Simulation summary

We ran PBEsol on WMoRu2 in P4/mmm and found that its formation enthalpy is 0.06 eV per atom.
When In4PNSb2 in Amm2 is calculated with AM05, the formation enthalpy is 0.09 eV per atom.
We ran PBEsol on V2Mn3 in I4/mmm and found that its formation enthalpy is -0.20 eV per atom.
When Zr3TiPb2O4 in Amm2 is calculated with HSE06, the formation enthalpy is -2.13 eV per atom.
When SrAg5 in F-43m is calculated with PBEsol+D3(BJ) (remark: doubtful: it includes the strain energy of another functional's geometry), the formation enthalpy is -0.09 eV per atom.
We ran TPSS on V2NSb in P63/mmc and found that its formation enthalpy is -0.57 eV per atom.
When 2H-gallium antimonide is calculated with r2SCAN+rVV10 (remark: doubtful: it includes the strain energy of another functional's geometry), the formation enthalpy is -0.19 eV per atom. Experiment gives GaSb (F-43m) a formation enthalpy of -41.8 kJ/mol (298 K).
When KNaS in Pnma is calculated with r2SCAN+SOC, the formation enthalpy is -1.04 eV per atom.
We ran PBEsol on Hf2GaAl in Fm-3m and found that its formation enthalpy is -0.24 eV per atom.
We ran BLYP on Sc6IrRuPt4 in C2/m (remark: doubtful: it includes the strain energy of another functional's geometry) and found that its formation enthalpy is -1.21 eV per atom.
We ran HSE06 on Sr2CdO3 in Immm and found that its formation enthalpy is -2.21 eV per atom.
When La2Ag3AuSi4 in C222 is calculated with r2SCAN, the formation enthalpy is -0.55 eV per atom.